DFT results

Se<sub>2</sub>SnTe<sub>2</sub>Zr in Cm
functional: r2SCAN+D3(BJ)
mean distance from the Sn site to its 6 nearest neighbours: 2.861 Å

InN<sub>3</sub>W in Pmc2<sub>1</sub>, +1% biaxial strain parallel to (001)
functional: DFT (PBEsol)
remark: doubtful
lattice constant a: 3.605 Å

AsLa<sub>5</sub>N<sub>4</sub> in Immm
functional: DFT (PBEsol)
density of states within about 0.2 eV of the Fermi level: 0.113 states/eV per atom

Fe<sub>4</sub>Hf<sub>3</sub>Sn in R-3m
functional: r2SCAN+rVV10
remark: doubtful
mean electron mass: 0.45 m_e

Ag<sub>3</sub>C<sub>6</sub>CdKN<sub>6</sub> in P312, +1.5% biaxial strain parallel to (0001)
functional: MS1
mean electron mass: 0.63 m_e

NbSn2PtTe7Se in Pm, -0.75% uniaxial strain along [001]
functional: HSE06 hybrid DFT
density of states within about 0.4 eV of the Fermi level: 0.339 states/eV per atom

CdCs<sub>2</sub>Se<sub>3</sub>SnTe in Cm
functional: optB88-vdW
hole mass (harmonic mean over directions): 0.604 m_e

V3Co2 in C2/c
functional: BEEF-vdW
remark: doubtful: it includes the strain energy of another functional's geometry
energy of formation: 0.00 eV/atom